DFT results

LiBiF4 in I41/a, gap: HSE06, wavelength: 589, thickness: 500 | an independent-particle absorption spectrum (r2SCAN, shifted to HSE06's gap) | V-number: 44.4
Ba1 C2 Hg1 O6 in P2₁/c, no. 14, gap: HSE06, wavelength: 589, thickness: 500 | an independent-particle absorption spectrum (r2SCAN, shifted to HSE06's gap) | V-number: 45.1
Li2 S4 Si1 Zn1 in I4̄, no. 82, gap: HSE06, wavelength: 1030, thickness: 500 | an independent-particle absorption spectrum (r2SCAN+rVV10, shifted to HSE06's gap) | V-number: 25.0
promethium(III) oxide (Pm₂O₃) in C2/m, no. 12, gap: HSE06, wavelength: 589, thickness: 500 | an independent-particle absorption spectrum (PBE, shifted to HSE06's gap) | V-number: 39.7
Bi1 F6 Li3 in P1̄, no. 2, gap: HSE06, wavelength: 589, thickness: 500 | an independent-particle absorption spectrum (r2SCAN, shifted to HSE06's gap) | V-number: 53.0
Lu2MgTiO6 in P21/c, gap: HSE06, wavelength: 589, thickness: 500 | an independent-particle absorption spectrum (r2SCAN, shifted to HSE06's gap) | V-number: 34.1
Al3 Cr1 O6 in R3, no. 146, gap: HSE06, wavelength: 589, thickness: 500 | an independent-particle absorption spectrum (r2SCAN+U, shifted to HSE06's gap) | V-number: 56.3
Bi1 Cs2 F6 Li1 in Fm3̄m, no. 225, gap: HSE06, wavelength: 589, thickness: 500 | an independent-particle absorption spectrum (r2SCAN, shifted to HSE06's gap) | V-number: 48.8
GePO2F5 in C2, gap: HSE06, wavelength: 589, thickness: 500 | an independent-particle absorption spectrum (r2SCAN, shifted to HSE06's gap) | V-number: 92.4
Cs2 K1 O4 Rb1 in C2, no. 5, gap: HSE06, wavelength: 589, thickness: 500 | an independent-particle absorption spectrum (r2SCAN, shifted to HSE06's gap) | V-number: 25.6
Cs2CdI4 in C2221, gap: HSE06, wavelength: 589, thickness: 500 | an independent-particle absorption spectrum (r2SCAN+rVV10, shifted to HSE06's gap) | V-number: 20.9
NaLuS2 in R-3m, gap: HSE06, wavelength: 589, thickness: 500 | an independent-particle absorption spectrum (r2SCAN, shifted to HSE06's gap) | V-number: 17.9
N4 Na2 W1 Zr1 in I4̄, no. 82, gap: HSE06, wavelength: 589, thickness: 500 | an independent-particle absorption spectrum (r2SCAN, shifted to HSE06's gap) | V-number: 13.7
LuBiO3 in Pnma, gap: HSE06, wavelength: 589, thickness: 500 | an independent-particle absorption spectrum (r2SCAN, shifted to HSE06's gap) | V-number: 22.2
F6 Lu1 Na1 Tl2 in C2/m, no. 12, gap: HSE06, wavelength: 589, thickness: 500 | an independent-particle absorption spectrum (r2SCAN, shifted to HSE06's gap) | V-number: 37.1
rhombohedral perovskite BiAlO₃, gap: HSE06, wavelength: 589, thickness: 500 | an independent-particle absorption spectrum (r2SCAN+D4, shifted to HSE06's gap) | V-number: 23.3
Lu1 O4 U1 in P4/mbm, no. 127, gap: HSE06, wavelength: 589, thickness: 500 | an independent-particle absorption spectrum (r2SCAN, shifted to HSE06's gap) | V-number: 16.5